BiInSe3 (space group C2/m), 2D slab, 1-layer | PBE+D3(BJ) | IP: 5.7 eV
Mg4SiGe (space group P4/mmm), (101) surface, 14.5 Å film | DFT-PBE | IP: 3.3 eV
AlN(11-20) surface, 7.8-Å-thick slab | DFT-PBEsol | IP: 5.7 eV [experiment: AlN (P63mc): ionisation energy = 9.5 eV (air-exposed epitaxial film, unchanged after sputter and anneal, synchrotron ARUPS)]
Al2O3, (0001)-cut slab, about 13 Å thick, with scandium in place of the outermost aluminum | DFT (LDA) | IP: 3.2 eV
InGaO3(11-20) surface (space group R3c), 7.9-Å-thick slab | DFT-PBE | IP: 7.0 eV
AgCuI2 (space group P2_1/m), 2D slab, 2-layer | PBE+D3(BJ) | IP: 5.0 eV
thortveitite-type Mg2As2O7(110) surface, 10.2-Å-thick slab | DFT-PBEsol | IP: 7.7 eV
WMoO4 (space group Cm), sheet, 1 layer | DFT (LDA) | IP: 6.9 eV
ilmenite-type MgGeO3(0001) surface (space group R-3), 18.6-Å-thick slab | DFT-PBEsol | IP: 5.8 eV
ordered ZnS0.5Se0.5(10-10) surface (space group P6_3mc), 16.8-Å-thick slab | DFT (LDA) | IP: 5.7 eV
ordered GaAs0.8Sb0.2(11-20) surface (space group R3m), 4.1-Å-thick slab | DFT-PBEsol | IP: 5.1 eV
zinc blende AlP(110) surface, 5.8-Å-thick slab | DFT-r2SCAN | IP: 5.8 eV